Simulation summary

the reaction CHCH2OH* → CCH2OH* + H* on Ru(0001) by r2SCAN+rVV10//rev-vdW-DF2 (remark: not checked against measurements) -> energy of reaction with all species adsorbed separately -0.55 eV
clean molybdenum (110) surface, reaction MoO2Cl2 → MoO2Cl* + Cl* at a full inhibitor layer of ethanethiol (bound by EtSH → C2H5S* + ½ H2; 5.9 per nm²), less one molecule per cell,, surface cell area 1.54 nm² by optB88-vdW//r2SCAN+rVV10 (remark: not checked against measurements) -> ΔE_rxn (separated reactants → adsorbed products) -3.37 eV
amorphous SiO2 with 4.1 OH per nm², reaction O-H* + (O)2InMe* → (O)3In* + CH4 (later ligand exchange; following O-H* + InMe3 → O-InMe2* + CH4 and then O-H* + O-InMe2* → (O)2InMe* + CH4; the grafted In is bonded to two O of the surface), 1.45 nm² cell by ωB97M-V//r2SCAN+rVV10 with a CCSD(T) cluster correction (remark: not checked against measurements; may be largely strain; one patch of a glass that a learned potential made) -> net reaction energy to the desorbed, separated products 0.45 eV